Computed values

According to PBE+D3(BJ), Cd1 N2 Si1 in P6̄m2, hexagonal (in the ZnSiN₂ lattice) has a density of states within about 0.2 eV of the Fermi level of 0.341 states/eV per atom and a mean Fermi velocity of 5.627 10⁵ m/s.
According to DFT-LDA, La1 Si4 Ti3 in Pm, monoclinic (-3.6% biaxial (010) strain at constant perpendicular cell length) has a density of states within about 0.2 eV of the Fermi level of 0.560 states/eV per atom, an energy relative to the unstrained cell of 42.12 meV/atom and a mean in-plane stress, positive in tension of -11.80 GPa.
According to DFT (PBEsol), Ge1 Si3 Ti3 Zr1 in Pm, monoclinic (-0.8% (001) biaxial strain) has a density of states within about 0.2 eV of the Fermi level of 0.296 states/eV per atom, an energy relative to the unstrained cell of 1.801 meV/atom and a mean in-plane stress, positive in tension of -2.219 GPa.
According to revTPSS, C15 CaPd2 in Fd-3m (at 4 GPa) has a density of states within about 0.2 eV of the Fermi level of 0.567 states/eV per atom.
At the PBE+U level, ZrTaF6 in Fm-3m shows a density of states within about 0.2 eV of the Fermi level of 0.868 states/eV per atom.
According to PW91, As1 Ga4 N2 P1 in P3m1, trigonal (uniaxial strain ∥ [0001]: +1.5%) has a density of states within about 0.2 eV of the Fermi level of 0.081 states/eV per atom.
According to DFT (PBEsol), C1 Cr1 Nb1 in P3m1, trigonal has a density of states within about 0.2 eV of the Fermi level of 0.473 states/eV per atom, a mean Fermi velocity of 3.801 10⁵ m/s, a shear modulus (Hill average) of 126.3 GPa, a Young's modulus (Hill average) of 322.3 GPa, an elastic constant C11 of 465.7 GPa and an elastic constant C12 of 123.4 GPa.
According to WC, C2 Nb1 Ta1 in P4/mmm, tetragonal (+1.5% (110) biaxial strain) has a density of states within about 0.2 eV of the Fermi level of 0.340 states/eV per atom and a mean Fermi velocity of 8.499 10⁵ m/s.
According to MS2, Ge2 W1 in I4/mmm, tetragonal (in the WSi₂ lattice) has a density of states within about 0.2 eV of the Fermi level of 0.158 states/eV per atom and a mean Fermi velocity of 5.206 10⁵ m/s.
According to DFT-LDA, Nb1 Si4 W1 in C2/m, monoclinic has a density of states within about 0.2 eV of the Fermi level of 0.258 states/eV per atom.
At the DFT-LDA level, Co1 P1 S3 in C2, monoclinic (remark: not the ground state) shows a density of states within about 0.2 eV of the Fermi level of 0.550 states/eV per atom.
At the DFT (PBE) level, Si1 Ti1 in Cmmm, orthorhombic (+3% biaxial (001) strain at constant perpendicular cell length) shows a density of states within about 0.2 eV of the Fermi level of 0.620 states/eV per atom, an energy relative to the unstrained cell of 20.52 meV/atom and a mean in-plane stress, positive in tension of 7.365 GPa.